[r2SCAN+rVV10] clean (-111) face of HfO2 in the monoclinic phase, Si atom (in CH3Cl2Si; bonded to C and 2 Cl, and to O of the surface) of reacted SiMeCl3 (split into CH3Cl2Si (on Hf and O) and Cl (on Hf)), adsorbed at a surface density of 0.76 × 10¹⁴ per cm² (remark: other products may be lower): bond length Si-C = 1.83 Å, shortest bond length Si-Cl = 2.09 Å, longest bond length Si-Cl = 2.11 Å, bond length Si-O (to the surface) = 1.61 Å, height above the adsorbate-free surface's top heavy atom = 1.6 Å
[HSE06 at r2SCAN's lattice] zinc-blende carborundum, Si self-interstitial, 3C structure, 0 charge state, C2v site symmetry: bond length Si-C (the shortest at the defect) = 1.771 Å